[revPBE] Zr₂Ti₂Te₇Se, two-dimensional (2D) nanosheet (remark: doubtful: it includes the strain energy of another functional's geometry): energy of mixing from ZrTiSe4 and ZrTiTe4 as such sheets = 0.315 meV/atom
[LDA] ZrTiTe₃Se, two-dimensional (2D) nanosheet: energy of mixing from ZrTiSe4 and ZrTiTe4 as such sheets = 4.674 meV/atom
[r2SCAN] Zr₂Ti₂Te₃Se₅, two-dimensional (2D) nanosheet (remark: doubtful: it includes the strain energy of another functional's geometry): energy of mixing from ZrTiSe4 and ZrTiTe4 as such sheets = 9.045 meV/atom